When an atomically thin sheet of I₆In₂Zr (R3̄) (N = 4 layers) is calculated with r2SCAN+rVV10, the mean distance to the nearest neighbour is 2.980 Å, the height between the outermost atoms is 22.52 Å and the mean spacing of the layers is 6.399 Å.
We ran DFT-r2SCAN on the (112̄0) face of IrNiSrZn (R3m) (film thickness 8.4 Å) and found that its mean distance to the nearest neighbour is 2.528 Å, its distance between the film's outermost nuclei is 6.574 Å and its shortest distance between two atoms is 2.326 Å.
We ran DFT-r2SCAN on the (100) face of CoFe₃ (P4/nmm) (film thickness 4.2 Å) and found that its mean distance to the nearest neighbour is 2.419 Å, its distance between the film's outermost nuclei is 2.779 Å and its shortest distance between two atoms is 2.381 Å.
We ran DFT-PBEsol on the (100) face of Ni₂Pd₅ (I4/mmm) (film thickness 4.0 Å) and found that its mean distance to the nearest neighbour is 2.488 Å, its distance between the film's outermost nuclei is 2.819 Å and its shortest distance between two atoms is 2.300 Å.
When a film with its surfaces parallel to the (0001) planes of PdRh (~9 Å slab cut parallel to {0001} of the hexagonal parent structure, with Ni occupying the outermost Pd sites) is calculated with DFT-PBEsol, the mean distance to the nearest neighbour is 2.514 Å, the height between the outermost atoms is 6.090 Å and the distance from a replaced site to the nearest atom of the rest of the film is 2.514 Å.
When the (100) face of La₂Sb (I4/mmm) (film thickness 6.9 Å) is calculated with DFT-r2SCAN, the mean distance to the nearest neighbour is 3.298 Å, the distance between the film's outermost nuclei is 5.897 Å and the shortest distance between two atoms is 3.260 Å.
We ran DFT-r2SCAN on the (110) face of Pb₃SeSn₃Te₅ (P2/m) (film thickness 3.9 Å) and found that its mean distance to the nearest neighbour is 2.901 Å, its distance between the film's outermost nuclei is 2.271 Å and its shortest distance between two atoms is 2.792 Å.
We ran DFT-HSE06 on the (001) face of Ba₂Li₃N₄Nb (C2/c) (film thickness 4.8 Å) and found that its mean distance to the nearest neighbour is 2.117 Å, its distance between the film's outermost nuclei is 3.790 Å and its shortest distance between two atoms is 1.918 Å.
We ran DFT-r2SCAN on the (010) face of CoNb₂Si₂ (C2/m) (film thickness 3.7 Å) and found that its mean distance to the nearest neighbour is 2.395 Å, its distance between the film's outermost nuclei is 2.539 Å and its shortest distance between two atoms is 2.283 Å.
When the (110) face of CoGaMo (I4mm) (film thickness 13.7 Å) is calculated with DFT-r2SCAN, the mean distance to the nearest neighbour is 2.473 Å, the distance between the film's outermost nuclei is 12.33 Å and the shortest distance between two atoms is 2.436 Å.
We ran DFT-r2SCAN on the (10-10) surface of Hf3Co2Zn3 (P-62m) (17.4 Å film) and found that its mean distance to the nearest neighbour is 2.576 Å, its distance between the film's outermost nuclei is 16.04 Å and its shortest distance between two atoms is 2.459 Å.
When a sheet of Pt4S3Se3Te2 (Cm) (2 layers) is calculated with r2SCAN+D3(BJ), the mean distance to the nearest neighbour is 2.489 Å, the height between the outermost atoms is 18.80 Å and the mean spacing of the layers is 10.61 Å.
When the (101̄0) face of AgIn (P6/mmm) (film thickness 13.1 Å) is calculated with DFT-r2SCAN, the mean distance to the nearest neighbour is 2.865 Å, the distance between the film's outermost nuclei is 10.99 Å and the shortest distance between two atoms is 2.832 Å.
When the (101̄0) face of Pd₂ScSn (P6₃/mmc) (film thickness 3.9 Å) is calculated with DFT-r2SCAN, the mean distance to the nearest neighbour is 2.587 Å, the distance between the film's outermost nuclei is 2.759 Å and the shortest distance between two atoms is 2.541 Å.
We ran DFT-PBEsol on the (100) surface of U2Ni2In (P4/mbm) (11.2 Å film) (remark: doubtful) and found that its mean distance to the nearest neighbour is 2.594 Å, its distance between the film's outermost nuclei is 9.635 Å and its shortest distance between two atoms is 2.489 Å.
We ran DFT-PBEsol on the (100) surface of CsRbTlSb (Imm2) (6.9 Å film) and found that its mean distance to the nearest neighbour is 3.286 Å, its distance between the film's outermost nuclei is 6.655 Å and its shortest distance between two atoms is 2.736 Å.
We ran DFT-PBEsol on a film with its surfaces parallel to the (100) planes of Ga₃In (film thickness ca. 8 Å, Miller indices {110} in the underlying tetragonal lattice, Sn substitution at the outermost Ga positions) and found that its mean distance to the nearest neighbour is 2.922 Å, its height between the outermost atoms is 6.793 Å and its distance from a replaced site to the nearest atom of the rest of the film is 3.086 Å.
When the (010) face of Mg₂SiZn (Amm2) (film thickness 5.8 Å) is calculated with DFT-r2SCAN, the mean distance to the nearest neighbour is 2.540 Å, the distance between the film's outermost nuclei is 3.986 Å and the shortest distance between two atoms is 2.375 Å.
When the (101̄0) face of F₆Tl₂Zr (P3̄m1) (film thickness 15.8 Å) is calculated with DFT-HSE06, the mean distance to the nearest neighbour is 2.186 Å, the distance between the film's outermost nuclei is 14.26 Å and the shortest distance between two atoms is 1.976 Å.
We ran DFT-r2SCAN on the (100) surface of CaZn2GaAl (Imm2) (12.2 Å film) and found that its mean distance to the nearest neighbour is 2.644 Å, its distance between the film's outermost nuclei is 10.59 Å and its shortest distance between two atoms is 2.469 Å.
When the (11-20) surface of Ba4CaTe5 (R-3m) (4.8 Å film) is calculated with DFT-HSE06, the mean distance to the nearest neighbour is 3.222 Å, the distance between the film's outermost nuclei is 2.531 Å and the shortest distance between two atoms is 3.034 Å.
We ran DFT-PBEsol on the (100) surface of PuRu2Si2 (I4/mmm) (6.1 Å film) and found that its mean distance to the nearest neighbour is 2.490 Å, its distance between the film's outermost nuclei is 4.098 Å and its shortest distance between two atoms is 2.305 Å.
We ran DFT-PBEsol on the (100) surface of CrIr (Pmma) (8.3 Å film) and found that its mean distance to the nearest neighbour is 2.431 Å, its distance between the film's outermost nuclei is 6.195 Å and its shortest distance between two atoms is 2.378 Å.
We ran DFT-r2SCAN on the (110) face of InSn (I4₁/amd) (film thickness 6.9 Å) and found that its mean distance to the nearest neighbour is 3.146 Å, its distance between the film's outermost nuclei is 5.287 Å and its shortest distance between two atoms is 3.084 Å.